{"compound": "germanium-I", "system": "Ga–vacancy pair (V_Ge–Ga_Ge), at the measured lattice, charge -2, spin 1/2, about Cs symmetry, nucleus: Ge with 3 Ge at 2.49 to 2.52 Å, with the most spin, mean of 2 alike", "method": "PBEsol on HSE06 geometries", "remark": "probably depends on the cell's size; sensitive to the k-mesh; the isotropic part lacks core polarization", "isotropic ⁷³Ge hyperfine constant [MHz]": -108, "b(⁷³Ge) (hyperfine tensor with A∥ = a + 2b) [MHz]": -4.42}
{"compound": "zinc-blende SiGe", "space_group": "F-43m", "system": "Cd on Si's site, an ordered alloy, charge -1, spin 1/2, about Cs symmetry, nucleus: Ge with 4 Si at 2.40 to 2.41 Å, 3.79 Å from the atom with the most spin, mean of 2 alike", "method": "r2SCAN on HSE06 geometries", "remark": "sensitive to the k-mesh; the isotropic part lacks core polarization", "isotropic ⁷³Ge hyperfine constant [MHz]": -7.94, "b(⁷³Ge) (hyperfine tensor with A∥ = a + 2b) [MHz]": -2.12}
{"compound": "rutile germanium dioxide", "space_group": "P42/mnm", "system": "Ru substituting for Ge, charge 0, spin 1, about D2h symmetry, nucleus: Ge with 6 O at 1.86 to 1.91 Å, 3.46 Å from the atom with the most spin, mean of 4 alike", "method": "hybrid DFT (HSE06)", "remark": "the isotropic part lacks core polarization", "isotropic ⁷³Ge hyperfine constant [MHz]": -1.19, "b(⁷³Ge) (hyperfine tensor with A∥ = a + 2b) [MHz]": -0.16}